{"formula": "hexagonal antiperovskite Ba3NSb", "xc": "vdW-DF-cx", "theoretical direct band gap [eV]": 0.840}
{"formula": "CeSnO4", "sg": "#123", "case": "biaxially strained by -3% in the (001) plane", "xc": "r²SCAN", "min. optical phonon freq. at Γ (imag. as negative) [cm-1]": -277.9}
{"formula": "ordered MoSSe0.5Te0.5", "sg": "#8", "case": "biaxially strained by -2% in the (100) plane", "xc": "HSEsol", "theoretical band gap E_g [eV]": 1.19}
{"formula": "RaAlInTe4", "sg": "I222", "case": "+1.2% uniaxial strain along [100]", "xc": "r2SCAN+rVV10", "theoretical direct band gap [eV]": 1.744}
{"formula": "Zr2Sn3S4Se6", "sg": "P3m1", "xc": "rVV10", "elastic constant C13 [GPa]": 15.30, "elastic constant C33 [GPa]": 36.49, "elastic constant C44 [GPa]": 8.80, "Poisson's ratio (Hill)": 0.268}
{"formula": "Fr2AsCl5", "sg": "#107", "xc": "r²SCAN", "static dielectric constant κ": 6.7}
{"formula": "La2Si", "sg": "#63", "xc": "SevenNet-l3i5 (machine-learned potential)", "remark": "doubtful: it relaxed to a cell whose proportions differ from the given one's by over 8%", "min. optical phonon freq. at Γ (imag. as negative) [cm-1]": 38.04}
{"formula": "CsHgInF6", "sg": "#149", "xc": "PBEsol", "bulk modulus [GPa]": 26}
{"formula": "Mg3Sc2Os", "sg": "P4/mmm", "xc": "r²SCAN", "volume [Å3/atom]": 21.0}
{"formula": "MgAg2Se4", "sg": "#88", "xc": "r²SCAN", "remark": "doubtful: two programs disagree under PBEsol", "c [Å]": 12.54}
{"formula": "GaSi2Ge", "sg": "#160", "xc": "PET-OMat-S (machine-learned potential)", "Voigt–Reuss–Hill shear modulus [GPa]": 16.29, "VRH-averaged elastic modulus E [GPa]": 44.96, "elastic constant C11 [GPa]": 84.06, "elastic constant C12 [GPa]": 42.87, "elastic constant C13 [GPa]": 56.82, "elastic constant C33 [GPa]": 84.44}
{"formula": "CN2OS2", "sg": "#19", "case": "external pressure of 1 GPa", "xc": "HSE06+D3(BJ)", "volume [Å3/atom]": 16.3}
{"formula": "AuPd4", "sg": "I4/mmm", "xc": "HSEsol", "min. optical phonon freq. at Γ (imag. as negative) [cm-1]": 96.45}
{"formula": "TaRh2Al3", "sg": "#99", "case": "using the TaAg2Al3 cell parameters", "xc": "PBEsol", "remark": "doubtful: a control may not isolate what it is meant to, or may not be quite as described", "ρλ figure of merit for c-axis transport [10⁻¹⁶ Ω m²]": 14.24}
{"formula": "Rh2PdAl3", "sg": "#123", "xc": "HSE06", "theoretical band gap E_g [eV]": 0.00}
{"formula": "FeBiO4", "sg": "#65", "xc": "r2SCAN+rVV10", "volume [Å3/atom]": 12.0}